compound & space group & case & method & remark & result \\
\hline
tetragonal Au4AgMgCa & I-4m2 & - & PET-OMAD-S (machine-learned potential) & - & elastic Debye temperature 195.4 K \\
FeCoNi2 & P-3m1 & (11-20) surface, 4.9 Å film & DFT (PBEsol) & - & theoretical band gap 0.00 eV \\
cubic FeCaSrBaO6 & F-43m & Sc(Ca), 1 of 4 replaced & DFT-LDA & - & density of states within about 0.4 eV of the Fermi level 0.523 states/eV per atom; spin polarisation near the Fermi level -17.97 %; net spin moment of the cell 15.15 μB; largest spin moment on one atom 2.175 μB \\
trigonal Ti4Mg2CN & P-3m1 & - & r2SCAN+rVV10 & - & density of states within about 0.4 eV of the Fermi level 0.634 states/eV per atom \\
NiCuIn4 & - & (101) film, about 7 Å thick ({111} on the underlying cubic axes), with Al for the outermost In & rev-vdW-DF2 & - & work function 4.24 eV \\
hexagonal SnAl5Ba5 & P-6m2 & Ga(Al) (4-fold site), 1 of 20 replaced & rMS-RPBEl & - & density of states within about 0.4 eV of the Fermi level 0.377 states/eV per atom \\
Sc5As4Se & I4/m & - & HISS & - & volume 20.3 Å³/atom \\
tetragonal Rh2TiSi(100) slab & I4/mmm & 7.8 Å slab & DFT (PBEsol) & - & work function 4.34 eV \\
cubic AlCaF6(001) slab & Fm-3m & 12.1 Å slab & r2SCAN-L & - & work function 9.19 eV \\
monoclinic Sn2Mg2P3As & C2 & - & hybrid DFT (HSE06) & - & theoretical widest gap near the Fermi level 1.894 eV; theoretical gap between filled and empty levels 1.894 eV \\
Pb2SrCaTe4 & P2/m & - & MACE-MPA-0 (machine-learned potential) & - & volume 35.7 Å³/atom \\
orthorhombic TiHf3C3N & Amm2 & - & DFT (r2SCAN) & - & reflectance at 589 nm 32.74 %; refractive index at 589 nm 2.991; extinction coefficient at 589 nm 1.363; refractive index at 193 nm 2.162; extinction coefficient at 193 nm 1.887 \\
rhombohedral HfSeH2 & R-3m & - & rVV10 & - & volume 13.1 Å³/atom \\
HfV2H4 & I41/a & Ni substituting for V, 25% Ni & optB88-vdW & - & density of states within about 0.4 eV of the Fermi level 0.469 states/eV per atom \\
monoclinic Pd3IrNb4Si4 & Pm & Ta(Nb) (site 3 of 4), 1 of 8 replaced & r2SCAN+SOC & doubtful: it includes the strain energy of another functional's geometry & substitution energy 0.24 eV \\
MgZnS2 & I-42d & (110) surface, 5.9 Å film & DFT (r2SCAN) & - & ionization potential 6.32 eV \\